Computed values

Formula & Case & Theory & Remark & Result \\
\hline
gallium zinc oxide (amorphous, 1 Ga per 1 Zn) & Zn atom (bonded to 3 O; to 4 O without the defect; 2.19 Å from the defect) at an O vacancy (charge +2; the missing O was bonded to 1 Ga and 3 Zn; nearest metals Ga at 2.1 Å, Zn at 2.2 Å, Zn at 2.3 Å, Zn at 2.4 Å and Zn at 3.7 Å) & r2SCAN meta-GGA & such values missed their lab check; a learned potential made the glass & ⁶⁷Zn quadrupolar coupling constant C_Q 56.2 MHz; η_Q 0.29 \\
amorphous Ga-Zn oxide (Ga:Zn = 1:2) & Zn atom (bonded to 4 O; 2.80 Å from the defect) at interstitial H (charge -1; as a hydroxyl; nearest metals Ga at 2.4 Å, Ga at 2.5 Å, Zn at 2.8 Å, Ga at 2.8 Å and Zn at 3.3 Å) & r2SCAN meta-GGA & such values missed their lab check; a learned potential made the glass; it may ionize in a larger cell; metals trap two of the electrons, and in HSE06 such forms are almost never as stable as charge +1; includes a lasting rearrangement of the glass & ⁶⁷Zn quadrupolar coupling constant C_Q -22.0 MHz; η_Q 0.86 \\
amorphous InGaZnO_x (In/Ga/Zn molar ratio 5/1/6) & Zn atom (bonded to 4 O; 2.46 Å from the defect) at interstitial H (charge -1; as a hydroxyl; nearest metals Zn at 2.5 Å, Zn at 2.6 Å, Ga at 2.7 Å, In at 2.7 Å and In at 2.8 Å) & HSE06 on r2SCAN geometries & such values missed their lab check; a learned potential made the glass; it may ionize in a larger cell; metals trap two of the electrons, and in HSE06 such forms are almost never as stable as charge +1; includes a lasting rearrangement of the glass & ⁶⁷Zn quadrupolar coupling constant C_Q 30.1 MHz \\
amorphous Ga-Zn oxide (Ga:Zn = 1:5) & Zn atom (bonded to 5 O at 1.98 to 2.29 Å), defect-free, quenched sample 6 & r2SCAN meta-GGA & such values missed their lab check; a learned potential made the glass & ⁶⁷Zn quadrupolar coupling constant C_Q 15.9 MHz; η_Q 0.42 \\
indium zinc oxide (amorphous, 1 In per 2 Zn) & Zn atom (bonded to 4 O; 3.37 Å from the defect) at an O vacancy holding one H (charge -1; as H on metal; the missing O was bonded to 2 In and 2 Zn; nearest metals Zn at 1.9 Å, In at 2.1 Å, In at 2.3 Å, Zn at 2.7 Å and Zn at 3.2 Å) & LAK on r2SCAN geometries & such values missed their lab check; a learned potential made the glass; it may ionize in a larger cell; metals trap two of the electrons, and in HSE06 such forms are almost never as stable as charge +1 & ⁶⁷Zn quadrupolar coupling constant C_Q 19.0 MHz \\
amorphous In-Ga-Zn oxide (In:Ga:Zn = 2:1:3) & Zn atom (bonded to 4 O; 3.49 Å from the defect) at an O vacancy (charge +2; the missing O was bonded to 2 In and 1 Zn; nearest metals Zn at 2.1 Å, In at 2.4 Å, In at 2.8 Å, Zn at 3.1 Å and Zn at 3.1 Å) & r2SCAN meta-GGA & such values missed their lab check; a learned potential made the glass; includes a lasting rearrangement of the glass & ⁶⁷Zn quadrupolar coupling constant C_Q 13.2 MHz; η_Q 0.19 \\
indium zinc oxide (amorphous, 1 In per 5 Zn) & Zn atom (bonded to 4 O; 2.76 Å from the defect) at interstitial H (charge -1; as a hydroxyl; nearest metals Zn at 2.4 Å, Zn at 2.5 Å, Zn at 2.7 Å, Zn at 2.8 Å and In at 2.8 Å) & HSE06 on r2SCAN geometries & such values missed their lab check; a learned potential made the glass; it may ionize in a larger cell; metals trap two of the electrons, and in HSE06 such forms are almost never as stable as charge +1; includes a lasting rearrangement of the glass & ⁶⁷Zn quadrupolar coupling constant C_Q -26.8 MHz \\
amorphous Ga-Zn oxide (Ga:Zn = 2:1) & Zn atom (bonded to 4 O; 3.78 Å from the defect) at an O vacancy holding one H (charge +1; as H on metal; the missing O was bonded to 3 Ga; nearest metals Ga at 1.6 Å, Ga at 2.7 Å, Ga at 3.2 Å, Ga at 3.4 Å and Zn at 3.4 Å) & LAK on r2SCAN geometries & such values missed their lab check; a learned potential made the glass & ⁶⁷Zn quadrupolar coupling constant C_Q 24.9 MHz \\
InGaZnO4 (amorphous, low density, 4.75 g/cm³) & Zn atom (bonded to 4 O; 3.68 Å from the defect) at an O vacancy (charge +2; the missing O was bonded to 2 Ga and 2 Zn; nearest metals Ga at 1.7 Å, Zn at 2.1 Å, Ga at 2.5 Å, Zn at 2.7 Å and Ga at 3.1 Å) & HSE06 on r2SCAN geometries & such values missed their lab check; a learned potential made the glass; includes a lasting rearrangement of the glass; the sign means little, as η is near 1 & ⁶⁷Zn quadrupolar coupling constant C_Q 15.9 MHz \\
indium zinc oxide (amorphous, 1 In per 3 Zn) & Zn atom (bonded to 5 O at 1.96 to 2.13 Å), defect-free, melt-quenched sample 7 & HSE06 on r2SCAN geometries & such values missed their lab check; a learned potential made the glass; the sign means little, as η is near 1 & ⁶⁷Zn quadrupolar coupling constant C_Q 10.5 MHz \\
amorphous InGaZnO_x (In/Ga/Zn molar ratio 1/3/6) & Zn atom (bonded to 4 O; 3.68 Å from the defect) at interstitial H (charge -1; as a hydroxyl; nearest metals Zn at 2.6 Å, Zn at 2.6 Å, Zn at 2.6 Å, Ga at 2.6 Å and Zn at 2.8 Å) & r2SCAN meta-GGA & such values missed their lab check; a learned potential made the glass; it may ionize in a larger cell; metals trap two of the electrons, and in HSE06 such forms are almost never as stable as charge +1; includes a lasting rearrangement of the glass & ⁶⁷Zn quadrupolar coupling constant C_Q 15.9 MHz; η_Q 0.71 \\
amorphous In-Zn oxide (In:Zn = 1:1) & Zn atom (bonded to 4 O; 3.83 Å from the defect) at interstitial H (charge +1; as a hydroxyl; nearest metals In at 2.6 Å, In at 2.6 Å, In at 2.8 Å, Zn at 2.9 Å and Zn at 3.1 Å) & r2SCAN meta-GGA & such values missed their lab check; a learned potential made the glass & ⁶⁷Zn quadrupolar coupling constant C_Q 34.0 MHz; η_Q 0.33 \\
amorphous InGaZnO_x (In/Ga/Zn molar ratio 1/2/1) & Zn atom (bonded to 4 O at 1.93 to 2.04 Å) (the higher in coupling of 2 such), defect-free, melt-quenched sample 5 & r2SCAN meta-GGA & such values missed their lab check; a learned potential made the glass & ⁶⁷Zn quadrupolar coupling constant C_Q 13.5 MHz; η_Q 0.61 \\
amorphous In-Ga-Zn oxide (In:Ga:Zn = 2:1:1) & Zn atom (bonded to 4 O; 3.13 Å from the defect) at interstitial H (charge -1; as a hydroxyl; nearest metals Zn at 2.6 Å, Ga at 2.7 Å, In at 2.7 Å, In at 2.7 Å and Zn at 3.1 Å) & HSE06 on r2SCAN geometries & such values missed their lab check; a learned potential made the glass; it may ionize in a larger cell; metals trap two of the electrons, and in HSE06 such forms are almost never as stable as charge +1; the sign means little, as η is near 1 & ⁶⁷Zn quadrupolar coupling constant C_Q -33.5 MHz \\